Computed values

polar orthorhombic (Pca21) ZrO2 with Sb on 18.8% of the cation sites and compensating vacancies on 4.69% of the O sites, stress-free, one quasi-random Zr26Sb6O61 cell, single domain, axis 1 the long one and 3 along the polarization as counted from fluorite / r2SCAN+rVV10 (remark: not checked against measurements) / stiffness tensor element c11: 274 GPa / stiffness tensor element c22: 292 GPa / stiffness tensor element c33: 301 GPa / stiffness tensor element c23: 109 GPa / stiffness tensor element c13: 84 GPa / stiffness tensor element c12: 108 GPa
underdense amorphous InGaZnO4 of density 4.75 g/cm³, O atom (neighbours Ga at 1.84 Å (which has 4 O), Ga at 1.88 Å (4 O), In at 2.25 Å (4 O)), defect-free, quenched sample 3 / LAK ΔSCF on r2SCAN geometries (remark: not checked against measurements; a learned potential made the glass) / O 1s binding energy relative to the average for oxygen in the defect-free film: 0.66 eV
free-standing defect-free H-phase MoS2 monolayer with one Mo adatom, at 4% biaxial tensile strain / rev-vdW-DF2 on r2SCAN+rVV10 geometries (remark: not checked against measurements; may not be converged; a trap on the path costs more to leave; assumes that the spin changes freely; this method shows no barrier at that structure) / out-of-plane migration barrier through the layer from the landing site: -0.30 eV
(000-1) face of 4H-SiC terminated by hydrogen, reaction SiH2Cl2(g) + H* → SiH2Cl* + HCl(g) (exchange with a surface group; the two bonds swap partners) at a surface C atom, 0.98 nm² cell / transition-state theory on HSE06-D3(BJ)//r2SCAN+rVV10 (remark: not checked against measurements) / log10 of the reaction rate per free site (s⁻¹) from the gas phase at 1 Torr and 1100 °C: -5.6 / log10 of the reaction rate per free site (s⁻¹) from the gas phase at 1 Torr and 1350 °C: -4.3 / log10 of the reaction rate per free site (s⁻¹) from the gas phase at 1 Torr and 1600 °C: -3.4 / base-10 log of the elementary-step rate constant, in s⁻¹, from the adsorbed initial state at 1100 °C: 3.0
antipolar orthorhombic (Pbca) ZrO2 with Ca on 3.12% of the cation sites and Mo on 3.12% of the cation sites, stress-free, one quasi-random Zr30CaMoO64 cell / LDA (remark: not checked against measurements) / calculated VBM–CBM gap (counting any defect levels): 1.95 eV
gaseous MoMe(CO)⁻, quintet, anion of: carbonyl(methyl)molybdenum / r2SCAN-D4//ωB97X-D3(BJ) (remark: a ground state's spin is unsure) / ΔE_elec(triplet − quintet): -0.03 eV
gas-phase dissociative electron attachment e⁻ + GeCl2(OMe) → GeCl2 + OCH3⁻ / CCSD(T)//ωB97X-D3(BJ) (remark: not checked against measurements) / Eth (thermochemical, 0 K): 0.21 eV
free-standing wurtzite (P6_3mc) GaN(0001) slab with 6 cation layers, 2×2 cell, with 3 × (NH2⁻ added on the positive face and H⁺ added on the negative face) per 35 Å² cell / one-shot HSE06 on r2SCAN+rVV10 orbitals and geometries (remark: this method missed its lab check; sensitive to the arrangement of H; the k-mesh can miss a band edge) / ionization energy (IE) from the bulk VBM at the face with positive polarization charge: 6.24 eV / ionisation energy from the bulk band edge (polarisation's negative face): 4.82 eV